DFT results

| compound | symmetry | case | method | remark | result |
|---|---|---|---|---|---|
| AgMg2AlTe4 | I-42m | - | HSE06 with spin-orbit coupling where it matters, at 300 K | - | m*_DOS,h (HSE06) 0.74 m_e |
| Ru3BaO12 | R3c, no. 161 | - | r2SCAN | the magnetic order is undecided | largest site-resolved magnetic moment 0.25 Bohr magnetons; saturation magnetic polarisation Js 0.07 T; unsigned degree of spin polarisation at EF 100 %; lowest energy among non-FM spin configurations, referenced to FM 2 meV per magnetic atom |
| In4Ba | I4/mmm, no. 139 | (101) facet | r2SCAN | - | workfunction 3.00 eV |
| TiScAs2 | P4/mmm, no. 123 | no spin | r2SCAN | - | crystal density 5.36 g/cm3; E_coh 4.85 eV atom⁻¹; total DOS at the Fermi energy 0.545 per eV per atom |
| ordered Mg0.4Hg0.6Se | I-4m2, no. 119 | face: (0 0 1) | r2SCAN | - | Wulff-shape surface energy Σγ_hkl A_hkl/ΣA_hkl 0.25 J/m²; area fraction of the dominant facet family in the Wulff shape 44 %; flatness of the equilibrium crystal shape 2; elongation of the equilibrium crystal shape 1; sphericity Ψ of the equilibrium particle shape 0.82; 5 nm particle formation energy -0.666 eV atom⁻¹ |
| Ta3O6N | Cm, no. 8 | - | r2SCAN+rVV10, averaged at 300 K | - | direction-averaged hole mass 3.43 m_e |
| CuHg2BS4 | Pmn21 | - | r2SCAN | - | net magnetic moment μ 0.00 μB/atom |
| α-molybdenum disilicide | I4/mmm, no. 139 | (110) facet | r2SCAN | - | E_ads(F) from r2SCAN -0.96 eV |